First-principles data

Compound	Space group	Case	Method	Remark	Result
SiSn	I213	-	HSE06	doubtful: it includes the strain energy of another functional's geometry	heat of formation 0.39 eV per atom
trigonal CdGa<sub>2</sub>HfO<sub>6</sub>(11-20)	P-3m1, No. 164	d<sub>slab</sub> = 6.8 Å	PBEsol	-	ionization energy 5.74 eV
cubic Sr<sub>2</sub>MgSn(110)	Fm-3m, No. 225	d<sub>slab</sub> = 14.2 Å	r²SCAN	-	E<sub>surf</sub> 0.54 J/m^2
monoclinic Y<sub>2</sub>Fe<sub>2</sub>CSi<sub>2</sub>	C2/m, No. 12	point defect Ga<sub>Si</sub>, site fraction 1/8	HSE06	-	electronic density of states near the Fermi level (within about 0.4 eV) 0.290 states/eV per atom